Simulation summary

When InBPSb in R3m, no. 160 (external pressure of 6 GPa) is calculated with MACE-MPA-0 (machine-learned potential) (remark: without LO-TO splitting), the highest optical phonon frequency at Γ is 593 cm-1.